As measured, unstrained Ba2ScSbO6 (tetragonal) has a static permittivity of 24.3 (at 1 MHz). When Ba2ScSbO6 [Fm-3m] (+0.75% biaxial strain in the (001) plane) is calculated with PBEsol, the static dielectric constant ε_0 is 24.3. We ran r²SCAN on trigonal K3H2Br [P-3m1] and found that its static dielectric constant ε_0 is 6.7. We ran PBEsol on Mg2Zn3SSe4 [R3m] and found that its static dielectric constant ε_0 is 9.0. When rhombohedral Ag3SeF [R3] (constrained to the Ag3SF lattice) is calculated with r²SCAN (remark: doubtful), the static dielectric constant ε_0 is 11.6. We ran PBEsol on hexagonal Lu2TeSeH2 [P-6m2] ((1,1) superlattice) (remark: doubtful) and found that its static dielectric constant ε_0 is 15.7. We ran PBEsol on triclinic BiInRb2IBr5 [P1] (remark: doubtful) and found that its static dielectric constant ε_0 is 16.7. We ran r²SCAN on tetragonal indium tantalate [I4_1/a] and found that its static dielectric constant ε_0 is 68.4. When rhombohedral BiAgLi2Cl6 [R3] is calculated with r²SCAN, the static dielectric constant ε_0 is 13.0. We ran PBEsol on Ba4Nb2O9 [P63/m] and found that its static dielectric constant ε_0 is 18.9. When trigonal BaSeWO6 [P3] is calculated with r²SCAN, the static dielectric constant ε_0 is 15.9. We ran r²SCAN on tetragonal SnZn2S4 [I-4] and found that its static dielectric constant ε_0 is 9.0. We ran r2SCAN+D3(BJ) on cubic IrAsS [P2_13] (constrained to the IrSbS lattice) and found that its static dielectric constant ε_0 is 18.4. We ran r2SCAN+D3(BJ) on CsRbAg2Se2 [P4mm] (remark: doubtful) and found that its static dielectric constant ε_0 is 11.6. When rhombohedral ScAg2NaCl6 [R-3] is calculated with PBEsol, the static dielectric constant ε_0 is 10.0. When monoclinic Al2ScYN4 [C2/m] (under biaxial strain of +1.2% in the (010) plane) is calculated with r²SCAN, the static dielectric constant ε_0 is 34.5. When tetragonal Sc2AgAsSe2 [I-4m2] (under uniaxial strain of +3% in the [100] direction, other dimensions fixed) is calculated with PBEsol, the static dielectric constant ε_0 is 11.4. When cubic YK2O6Cl [Fm-3m] is calculated with PBEsol (remark: doubtful), the static dielectric constant ε_0 is 24.3. We ran PBEsol on monoclinic MoCs2O2S2 [C2/c] (under biaxial strain of -2.4% in the (001) plane) and found that its static dielectric constant ε_0 is 6.3. We ran r²SCAN on monoclinic Tl3La3S3TeSe2 [Cm] (+1.8% shear deformation between [100] and [010]) and found that its static dielectric constant ε_0 is 21.3. When rhombohedral Sc2MgGeO6 [R3] (constrained to the MgSc2SnO6 lattice) is calculated with r²SCAN, the static dielectric constant ε_0 is 18.9. When tetragonal Al2CTe [I-42d] is calculated with PBEsol (remark: doubtful), the static dielectric constant ε_0 is 14.4. We ran r²SCAN on orthorhombic Ca4NAsTe [Cmcm] and found that its static dielectric constant ε_0 is 26.7. We ran r2SCAN+D3(BJ) on cubic RuSr2H6 [Fm-3m] and found that its static dielectric constant ε_0 is 9.6. When monoclinic AgBaSi2P3 [P2_1/m] is calculated with r²SCAN, the static dielectric constant ε_0 is 15.0.